DFT results

formula, case, method, remark, result
amorphous In-Ga-Zn oxide (In:Ga:Zn = 1:4:1), "O atom (bonded to 3 Ga; 3.73 Å from the defect) at interstitial H (charge +1; as a hydroxyl; nearest metals Ga at 2.4 Å, Ga at 2.4 Å, Zn at 2.4 Å, Ga at 2.8 Å and Zn at 3.1 Å)", r²SCAN, "such values missed their lab check; a learned potential made the glass; the sign means little, as η is near 1", nuclear quadrupole coupling constant C_Q of ¹⁷O 3.25 MHz; electric field gradient asymmetry parameter 0.91
amorphous Ga-Zn oxide (Ga:Zn = 1:1), "O atom (bonded to 1 Ga and 2 Zn; 3.71 Å from the defect) at an O vacancy holding two H (charge 0; as two H on metals; the missing O was bonded to 2 Ga and 1 Zn; nearest metals Ga at 1.8 Å, Ga at 2.1 Å, Zn at 2.1 Å, Ga at 3.5 Å and Zn at 3.7 Å)", r²SCAN, such values missed their lab check; a learned potential made the glass, nuclear quadrupole coupling constant C_Q of ¹⁷O 4.34 MHz; electric field gradient asymmetry parameter 0.58
amorphous In-Ga-Zn oxide (In:Ga:Zn = 1:3:2), "O atom (bonded to 2 Ga and 1 Zn; 3.55 Å from the defect) at interstitial H (charge +1; as a hydroxyl; nearest metals Ga at 2.4 Å, Zn at 2.6 Å, Ga at 2.7 Å, Ga at 2.9 Å and Zn at 3.0 Å)", HSE06 on r2SCAN geometries, such values missed their lab check; a learned potential made the glass, nuclear quadrupole coupling constant C_Q of ¹⁷O 5.83 MHz
amorphous oxide with a metal composition of In:Ga:Zn = 3:2:1, "O atom (bonded to 3 In and 1 Zn; 3.23 Å from the defect) at an O vacancy (charge 0; the missing O was bonded to 3 In; nearest metals In at 1.7 Å, In at 2.0 Å, In at 2.3 Å, Ga at 3.0 Å and Ga at 3.5 Å)", r²SCAN, such values missed their lab check; a learned potential made the glass, nuclear quadrupole coupling constant C_Q of ¹⁷O 1.42 MHz; electric field gradient asymmetry parameter 0.87